HSE06 ΔSCF on r²SCAN+rVV10 geometries gives a Hf atom (bonded to 11 C and O, and to F of the surface) of intact adsorbed Hf(MeCp)2Me(OMe) on am-SiO2 with a surface F concentration of 4.1 at./nm² (coverage 0.69 per nm²) (remark: its lab check passed, but had no case like this; one small patch, and a learned potential made the glass; the surface is metastable, as it has a lower form; partly dissociated, with a bond stretched by over 18%; its calibration, in a metal, may not carry over; less sure for a transition metal in a compound) a Hf 4f7/2 BE (vs. E_vac of the adsorbate-free surface, one-point calibration to experiment) of 21.71 eV.

PBEsol ΔSCF on r²SCAN+rVV10 geometries predicts that a surface Hf atom (bonded to 5 O and N, and to O of the adsorbate; 1.3 Å below the adsorbate-free surface's top heavy atom) beside intact adsorbed H2O2 on aminated monoclinic HfO2(001) slab with 3.8 NH2 and 3.8 OH per nm², both in bridge sites (coverage 0.95 per nm²) (remark: its lab check passed, but had no case like this; the surface is metastable, as it has a lower form; its calibration, in a metal, may not carry over; less sure for a transition metal in a compound) has a Hf 4f7/2 BE (vs. E_vac of the adsorbate-free surface, one-point calibration to experiment) of 20.25 eV.